Computed values

K2NaBiO4 (#13) by r²SCAN+rVV10 -> V/N 15.2 Å³ per atom
K2ZnNiO4 (#13) by r²SCAN -> net magnetic moment μ 0.00 μB/atom
Ba3Pt2Bi7 (#10) by r²SCAN+rVV10 -> net magnetic moment μ 0.00 μB/atom
Ta8Si3B12 (#189) by r²SCAN -> G-modulus 128 GPa, modulus of elasticity 328 GPa
Rb3Ac2AuS4 (#166) by r²SCAN -> theoretical density 5.01 g/cm3, E_hull (compound itself excluded from the hull) 21 meV atom⁻¹, E_coh 4.23 eV/atom
In2GaN3 (#36) by r²SCANh -> computed smallest direct gap 1.28 eV, theoretical density 6.80 g/cm3, E_hull (compound itself excluded from the hull) 13 meV atom⁻¹
MgHf2ON2 (#129) by r²SCAN -> G-modulus 155 GPa, modulus of elasticity 383 GPa
LaGeAsO6(2-1-12) slab (#149) by r²SCAN -> surface formation energy 1.10 J m⁻²